DFT results

Formula, Symmetry, Method, Electron density of states mass [m_e], Effective density of conduction states at 300 K [per cm³], Distance to the next conduction band [eV], Hole mass [m_e], Hole density of states mass [m_e], Effective density of valence states at 300 K [per cm³]
ZnInAlTe₂Se₂, "C2, #5", r2SCAN+rVV10, 0.20, 2.2e+18, 0.62, 0.42, 2.1, 7.6e+19